formula & method & remark & result \\
\hline
TiN(100)/Cu$_3$TaTe$_4$(100) interface & r2SCAN+rVV10 & - & minimum interfacial distance 1.90 angstrom; dipole potential step across the interface -0.598 eV \\
Sr$_2$TiO$_4$(001) on CaMg$_2$Sb$_2$(0001) & r2SCAN+rVV10 with HSE06 band edges & - & VBM of Sr$_2$TiO$_4$ relative to CaMg$_2$Sb$_2$ -3.54 eV; CBM of Sr$_2$TiO$_4$ relative to CaMg$_2$Sb$_2$ -1.18 eV \\
Au(110) contact to ZnSe$_2$(110), lattice match 4 & r2SCAN+rVV10 with HSE06 band edges & this method failed a lab check: a barrier's change between two metals on one substrate & barrier height Φ$_{Bn}$ 0.945 eV; barrier height Φ$_{Bp}$ 0.708 eV \\
Fm-3m Al(110) on Fm-3m NiSi2(110), fit 3 & r2SCAN+rVV10 & - & work of separation per unit area 1.81 J/m²; minimum interfacial distance 2.34 angstrom; contact potential difference V$_{CPD}$ -0.516 eV \\